{"formula": "AgCuAl4", "sg": "P3m1", "case": "Al_{Cu}⁰, 24-atom host supercell", "xc": "r²SCAN", "DOS within ~0.4 eV of E_F [states/eV per atom]": 0.282}
{"formula": "L12 TiAl3", "case": "Ni_{Ti}, x_Ni = 25%", "xc": "r²SCAN", "DOS within ~0.4 eV of E_F [states/eV per atom]": 0.386}
{"formula": "Si2GeSn", "sg": "R3m", "case": "Bi substituting for Sn (site 1 of 2), 1 in 8", "xc": "GGA-PBEsol", "DOS within ~0.4 eV of E_F [states/eV per atom]": 0.184}
{"formula": "Pt9AlSn2", "sg": "P4/mmm", "case": "neutral Pt vacancy (site 3 of 4), 24-atom cell", "xc": "HISS", "DOS within ~0.4 eV of E_F [states/eV per atom]": 0.335}
{"formula": "Mg4Sc5Au", "sg": "P4/mmm", "case": "V_{Mg}⁰ (8-fold site), 40-atom host supercell", "xc": "r²SCAN", "DOS within ~0.4 eV of E_F [states/eV per atom]": 0.987}
{"formula": "Pd7Sn", "sg": "Fm-3m", "case": "Pb_{Sn}, on 1 of 4 sublattice sites", "xc": "DFT-LDA", "DOS within ~0.4 eV of E_F [states/eV per atom]": 1.159}
{"formula": "Sc3Co2Ga", "sg": "P4/mmm", "case": "Mn substituting for Co, 1 in 8", "xc": "HSE", "DOS within ~0.4 eV of E_F [states/eV per atom]": 0.351, "DOS spin polarization near E_F [%]": 23.47, "largest on-site spin moment [μB]": 4.241}
{"formula": "Ti2MoRu", "sg": "P4/mmm", "case": "neutral Mo-on-Ti antisite, 32-atom cell", "xc": "r2SCAN+rVV10", "DOS within ~0.4 eV of E_F [states/eV per atom]": 0.759}
{"formula": "ZrWTa2C4", "sg": "P-1", "xc": "HSE", "DOS within ~0.4 eV of E_F [states/eV per atom]": 0.293}
{"formula": "Sr2ScIr4Ge3", "sg": "P-4m2", "xc": "DFT-LDA", "DOS within ~0.4 eV of E_F [states/eV per atom]": 0.464}
{"formula": "RhCoAl2", "sg": "Fm-3m", "case": "Rh_{Al}⁰, 32-atom host supercell", "xc": "r²SCAN", "DOS within ~0.4 eV of E_F [states/eV per atom]": 0.446}
{"formula": "NbRu2Fe", "sg": "P4/mmm", "xc": "r2SCAN+rVV10", "DOS within ~0.4 eV of E_F [states/eV per atom]": 0.561, "DOS spin polarization near E_F [%]": -26.08, "largest on-site spin moment [μB]": 3.444}
{"formula": "Ca3Zn2Ga9", "sg": "C2/m", "case": "In_{Ga} (12-fold site), on 1 of 18 sublattice sites", "xc": "GGA-PBEsol", "DOS within ~0.4 eV of E_F [states/eV per atom]": 0.332}
{"formula": "Hf4ZnN2", "sg": "P21/m", "case": "V_{Hf}⁰ (3-fold site), 28-atom host supercell", "xc": "r2SCAN+SOC", "DOS within ~0.4 eV of E_F [states/eV per atom]": 0.373}
{"formula": "V3TaNb2C6", "sg": "P-1", "case": "Zr substituting for Nb, 1 in 4", "xc": "r2SCAN+SOC", "DOS within ~0.4 eV of E_F [states/eV per atom]": 0.423}
{"formula": "MnPd14Ga", "sg": "P4/mmm", "case": "Cd_{Pd} (site 2 of 5), on 1 of 28 sublattice sites", "xc": "GGA-PBEsol", "DOS within ~0.4 eV of E_F [states/eV per atom]": 1.090, "DOS spin polarization near E_F [%]": 0.41, "largest on-site spin moment [μB]": 3.926}
{"formula": "Ti2MnPt2CuAl2", "sg": "P-4m2", "xc": "r2SCAN+SOC", "DOS within ~0.4 eV of E_F [states/eV per atom]": 0.366}
{"formula": "Rh4Cu5", "sg": "I4/mmm", "xc": "GGA-PBEsol", "DOS within ~0.4 eV of E_F [states/eV per atom]": 1.091}
{"formula": "V4Cr3Ga", "sg": "P4/mmm", "case": "Vac_{Cr}⁰ (site 1 of 3), 32-atom host supercell", "xc": "HSE", "DOS within ~0.4 eV of E_F [states/eV per atom]": 0.491}
{"formula": "VMoN2", "sg": "P-6m2", "case": "Sb_{V}, on 1 of 9 sublattice sites", "xc": "HSE", "DOS within ~0.4 eV of E_F [states/eV per atom]": 0.349}
{"formula": "BaCu2InS4", "sg": "I-42m", "case": "Ga substituting for In, 1 in 4", "xc": "GGA-PBEsol", "DOS within ~0.4 eV of E_F [states/eV per atom]": 0.345}
{"formula": "Ca2LaIr", "sg": "Pnma", "xc": "r2SCAN+SOC", "DOS within ~0.4 eV of E_F [states/eV per atom]": 0.786}
{"formula": "Ba4Ru3O10", "sg": "Cmce", "case": "P_{O} (site 1 of 4), on 1 of 20 sublattice sites", "xc": "r2SCAN+D3(BJ)", "DOS within ~0.4 eV of E_F [states/eV per atom]": 0.363, "DOS spin polarization near E_F [%]": -39.27, "total spin moment m_s of the cell [μB]": 4.993, "largest on-site spin moment [μB]": 0.828}
{"formula": "MoNiCuAl", "sg": "P4mm", "xc": "vdW-DF-cx", "DOS within ~0.4 eV of E_F [states/eV per atom]": 0.552}